Simulation summary

compound & functional & remark & thermochemical threshold energy at 0 K [eV] \\
\hline
dissociative electron ionisation of an isolated WFCl3 molecule giving neutral WCl3, F⁺ and 2 outgoing electrons & r2SCAN-D4//ωB97X-D3(BJ) & not checked against measurements & 22.77 \\
dissociative attachment of a free electron to SiF3Cl (gas phase, products SiF2Cl⁻ and F) & PBE0-D3(BJ)//ωB97X-D3(BJ) & not checked against measurements & 4.10 \\